{"compound": "FeNiTi4", "system": "(110) film, t ≈ 8 Å, outermost Fe atoms replaced with Cr", "method": "DFT (PBEsol)", "vacuum work function [eV]": 4.3}